First-principles data

r2SCAN gives an additional rhodium atom in the amorphous La₂Si₂O₇ matrix (-1 charge state, Fermi level at the middle of the gap, averaged over supercells using the most stable site in each) (remark: not checked against measurements; a learned potential made the glass) a solution energy with respect to elemental bulk Rh of 3.09 eV and a solution energy relative to a free Rh atom of -2.31 eV.
r2SCAN predicts that Cd substituting for Ga adjacent to a Ga monovacancy in wurtzite gallium nitride (total magnetization (μB): 2 for q = +2, 1 for q = +1) (remark: the same atoms are lower as another defect; one charge would lose its carrier to a band; such values missed their lab check) has an effective vibrational energy ħΩ of the charge +2 state along the +2/+1 configuration coordinate of 31 meV, a reorganization energy in charge state +1, from the optimized geometry of charge state +2 of 0.44 eV, a dimensionless Huang–Rhys coupling constant S for the defect relaxing in charge state +1 from its charge +2 geometry of 12, an effective vibrational energy ħΩ of the charge +1 state along the +2/+1 configuration coordinate of 29 meV and a 0 K emission peak width (FWHM) for capture of a CBM electron by the +2 charge state of 0.33 eV.
r2SCAN gives Zr substituting for Al adjacent to a N self-interstitial in wurtzite aluminum nitride (charge -2, Cs symmetry, local vibrational mode: the 3rd highest of 3, mostly of atoms other than the defect's N) a mode KE fraction on an N neighbour at 2.31 Å from the defect N (higher value of 2 such neighbours) of 0.70, a kinetic energy fraction of the mode localized on an Al atom near the defect of 0.12, a kinetic energy distribution (KED) fraction for the N atom in the defect of 0.06 and a mode localization by kinetic energy fraction on the more weakly participating of 2 N neighbors 2.31 Å from the defect's N of 0.06.
r2SCAN gives diffusion of the interstitial N along the coincidence interface of tetragonal WSi2(110) with Si-terminated 3C-SiC(111) (4:9 lattice match, 0.2° rotation, strains of -1.7% and -2.5% in SiC) (remark: this method missed its lab check; an idealized interface) a segregation energy of the defect from the WSi₂ lattice interior (negative = trapped at the boundary) of -4.16 eV.
r2SCAN on HSE06 geometries gives a vacancy of O next to a vacancy of O in ZrSiO4 (I41/amd) (charge -3, spin 1/2, about C1 symmetry, nucleus: Si with 3 O at 1.70 to 1.73 Å, 2.75 Å from the atom with the most spin) (remark: the isotropic part lacks core polarization) a ²⁹Si a_iso of 54.0 MHz and an A_dip(²⁹Si) (A∥ = A_iso + 2A_dip) of -7.77 MHz.
PBEsol ΔSCF on r2SCAN+rVV10 geometries gives a C atom (bonded to 3 H and C; one of 4 alike) of intact adsorbed Si(OEt)4 on amorphous Al2O3 with 7.2 OH per nm² (coverage 0.45 per nm²) (remark: not checked against measurements; one small patch, and a learned potential made the glass; the surface is metastable, as it has a lower form) a C 1s chemical shift with respect to C bonded to 3 H and C in tetraethoxysilane vapor of 0.02 eV.
HSE06 on r2SCAN geometries gives an O atom (bonded to 2 Ga at 1.83 to 1.84 Å) in amorphous Ga-Zn oxide (Ga:Zn = 2:1) (defect-free, quenched sample 7) (remark: such values missed their lab check; a learned potential made the glass) a ¹⁷O QCC (C_Q) of -6.02 MHz.
r2SCAN+rVV10 gives zinc blende Al0.75Sc0.25N with As on 8.33% of the anion sites (stress-free, one quasi-random Al36Sc12N44As4 cell) a Q_Bader(Al), mean of 2.46 e, a Q_Bader(Sc), mean of 1.86 e, a Q_Bader(N), mean of -2.34 e and a Q_Bader(As), mean of -2.06 e.
r2SCAN gives an In atom (bonded to 6 O; 3.78 Å from the defect) at interstitial H (charge -1; as a hydroxyl; nearest metals Ga at 2.5 Å, In at 2.6 Å, In at 2.7 Å, Ga at 2.8 Å and In at 3.5 Å) in amorphous In-Ga oxide (In:Ga = 2:1) (remark: not checked against measurements; a learned potential made the glass; it may ionize in a larger cell; metals trap two of the electrons, and in HSE06 such forms are almost never as stable as charge +1; without the cell's charged background, about 0.2 eV higher per unit of positive charge; with the core hole its sign may differ) an In 1s XPS binding energy shift (initial-state approximation) referenced to the mean of all In sites in the defect-free film of -0.37 eV and an initial-state chemical shift of the In 1s XPS binding energy from the same atom's defect-free value of -0.16 eV.
HSE06 predicts that C substituting for Si adjacent to Ge substituting for Si in beta-silicon nitride (charge +1, spin 1/2, about C1 symmetry, nucleus: Ge with 4 N at 1.80 to 1.90 Å, part of the defect, 3.34 Å from the atom with the most spin) (remark: the isotropic part lacks core polarization) has a ⁷³Ge A-tensor principal component with the smallest absolute value of 1.28 MHz, a principal HFCC A(⁷³Ge), intermediate in magnitude of 1.50 MHz and a largest-magnitude principal value of the ⁷³Ge hyperfine tensor of 1.64 MHz.
PBEsol ΔSCF on r2SCAN+rVV10 geometries predicts that an O atom (bonded to C and Si of the surface) of adsorbed atomic O on C-terminated (0001̄) surface of 4H-SiC with one hydrogen atom adsorbed on each terminal C (adsorbate coverage of 1.02 per nm²) (remark: at best metastable, as a reacted form is lower; a bond of the surface opens) has an O 1s BE (vs. E_vac of the adsorbate-free surface, one-point calibration to experiment) of 534.77 eV.
binary-encounter-Bethe (BEB) theory on G0W0 levels//ωB97X-D3(BJ) gives gaseous SiMeF (name: fluoro(methyl)silicon) (remark: not checked against measurements) a position of the maximum in the electron ionisation cross-section of 76 eV.
r2SCAN+rVV10 gives the band of the antisymmetric C-H stretch of CH3 bonded to N (the lower in wavenumber of 2 such; 2 modes per cell) at the reacting site after the step SiMe3(NMe2) → SiMe3* + NMe2* on Ru(0001) with hcp-site O at one-quarter-monolayer coverage in a (2×2) arrangement (cell area 1.0 nm²) (remark: not checked against measurements; the product may have lower forms) an I_IR per cell (E ⊥ surface) of 1.2 km/mol.
HSE06 ΔSCF on r2SCAN+rVV10 geometries gives an N atom (in C4H13N2OSn; bonded to 2 C and Sn) of the adsorbed product of the step O-Sn(NMe2)3* + H2O → O-Sn(NMe2)2(OH)* + HNMe2 (earlier: Sn(NMe2)4 binds at O-H and loses NMe2 as HNMe2) on InGaZnO₄ (amorphous, 6.9 surface OH per nm²) (adsorbate coverage of 0.86 per nm²) (remark: not checked against measurements; one small patch, and a learned potential made the glass; the surface is metastable, as it has a lower form; the product may have lower forms) a shift in N 1s binding energy from that of N bonded to 2 C and Sn in tetrakis(dimethylamido)tin(IV) vapour of -1.35 eV.
CCSD(T)//ωB97X-D3(BJ) gives the gas-phase dissociative ionization e⁻ + Ni(CO)2(N2) → Ni(CO)2 + N2⁺ + 2 e⁻ (remark: not checked against measurements; some of this molecule's thresholds have a large triples correction) a reaction threshold energy from thermochemistry at 0 K of 16.23 eV.
RPBE on rescaled r2SCAN geometries gives the F_Mo–H_i pair (with F off-center) in molybdenum (Mo) (Im3̄m, #229) (108-site supercell, F–H distance 2.37 Å, no shared host neighbors, F coordinated by 5 Mo and H by 3 Mo) (remark: not checked against measurements; may include binding to the vacancy beside F; the interaction reaches far, so further shells and periodic images may matter) a pair binding energy (positive when binding is favorable) of 0.904 eV.
r2SCAN ΔSCF predicts that the metal atom (of those within 4 Å) whose 1s level changes most at an O vacancy (charge +2) in gallium zinc oxide (amorphous, 1 Ga per 2 Zn) (remark: not checked against measurements; a learned potential made the glass; without the cell's charged background, about 0.2 eV higher per unit of positive charge; some sites include a lasting rearrangement of the glass) has a mean Ga 2p core-level binding-energy shift over 6 Ga sites (relative to the Ga mean in the defect-free film) of 0.40 eV, a lower end of the range of Ga 2p binding-energy shifts ΔE_b at 6 Ga sites (zero at the Ga mean of the film without defects) of -0.33 eV, a highest Ga 2p core-level shift among 6 Ga sites, relative to the mean Ga 2p binding energy of the defect-free film of 0.95 eV, a ΔE_B(Ga 2p) relative to the Ga average in the defect-free film (mean of the 3 sites coordinated to 3 O) of 0.77 eV and a ΔE_B(Ga 2p) relative to the Ga average in the defect-free film (mean of the 3 sites coordinated to 4 O) of 0.02 eV.
r2SCAN predicts that an O atom (bonded to 1 In and 2 Ga; 3.79 Å from the defect) at interstitial H (charge -1; as H on metal; nearest metals Ga at 1.5 Å, Ga at 2.5 Å, Ga at 2.7 Å, In at 2.9 Å and In at 3.2 Å) in a-In–Ga–Zn–O with cation ratio In:Ga:Zn = 2:3:1 (remark: such values missed their lab check; a learned potential made the glass; usually not the lowest form at this charge) has a ¹⁷O QCC (C_Q) of 6.31 MHz and an EFG asymmetry parameter η of 0.45.
RPBE gives diffusion of Mg along the Σ11 (113)[11̄0] symmetric tilt GB in fcc Ir (remark: the same calculation in r2SCAN missed its lab check) a diffusion barrier of the Mg_IrV_Ir pair along [11̄0] of 1.73 eV and a diffusion barrier of the Mg_IrV_Ir pair along [332̄] of 2.61 eV.
ωB97X-D3(BJ) gives the homogeneous gas reaction RuO₄ + GeH₄ → RuO₂(GeH₃O)(OH) (addition route) a Ru Hirshfeld charge (first reactant) of 1.07 e, a r(H-Ge) for the reacting bond of reactant 2 of 1.53 Å and a H–Ge Mayer bond order in the second reactant (reacting bond) of 0.96.
PBEsol with a finer k-mesh on r2SCAN+rVV10 geometries gives ferroelectric orthorhombic (Pca2_1) Hf₀.₅Zr₀.₅O₂(111) sandwiched between short-circuited Pt(111) electrodes (6 cation planes thick, ordered alloy, fcc Pt strained to fit the film, abrupt single-domain model, polarization counted from cubic fluorite, with La in place of all the outermost cations and 1/2 O removed for each outermost cation at its top interface) (remark: not checked against measurements; an electrode reconstructed) an energy of the up-polarized state relative to the down-polarized state of 0.02 J m-2.
HSE06 predicts that an As vacancy near the HfO₂/In-terminated InAs(001) interface (5.0 Å from interface 1 toward the InAs bulk, top cation-terminated (001) InAs/HfO₂ boundary, bonds to 4 In) (remark: one site in one model; one charge is only metastable; this method missed its lab check) has an ε(+3/+2) − E_VBM, InAs of 0.34 eV, an E_CBM(InAs) − ε(+3/+2) of -0.10 eV, a (+3/+2) charge transition level above the VBM of amorphous HfO₂ of 2.86 eV, a depth of the (+3/+2) defect level below the conduction band edge of amorphous HfO₂ of 2.69 eV, an ε(+2/+1) − E_VBM, InAs of -0.28 eV and an E_CBM(InAs) − ε(+2/+1) of 0.52 eV.
r2SCAN+rVV10 predicts that perovskite SrHfO₃ with 4 Hf replaced by Sn in a supercell of 8 formula units (single SQS realization in space group P1̄, no external stress, a ≤ b ≤ c in the pseudocubic frame) (remark: this method missed its lab check) has an a-axis soft-mode frequency of 142 cm⁻¹, a b-axis soft-mode frequency of 268 cm⁻¹, a soft TO mode frequency for E ∥ c of 268 cm⁻¹, an a-axis soft-mode contribution normalized to the a-axis ionic dielectric constant of 0.13, a fraction of the b-axis ionic permittivity due to the soft mode of 0.11 and a soft-mode fraction of the ionic dielectric constant along c of 0.14.
r2SCAN on HSE06 geometries gives W on Hf's site in HfZrO4 (Pc) (polar orthorhombic phase, Hf and Zr in alternate (001) planes, charge -1, spin 3/2, about C1 symmetry, nucleus: Zr with 7 O at 2.05 to 2.24 Å, 3.41 Å from the atom with the most spin) (remark: not checked against measurements; the sign means little, as η is near 1) a ⁹¹Zr quadrupole coupling constant C_Q of -16.4 MHz.